Computed values

According to r²SCAN-D4/SMD//B3LYP-D4 with no outer waters, the aqueous conversion of [Cu(OH)(H2O)5]²⁺ (octahedral, triplet) to [Cu(OH)(H2O)4]²⁺ (square pyramidal, triplet) (reaction balanced with liquid water) (remark: not checked against measurements; a ligand is largely a radical, so the oxidation state is only formal) has a standard Gibbs free energy change at 25 °C of -8.6 kJ/mol.